Calculated properties

Crystal, Space group, Theory, Formation energy per atom [eV atom⁻¹]
AsNSr2Zn, "P2_1/m, no. 11", r2SCAN+rVV10, -1.02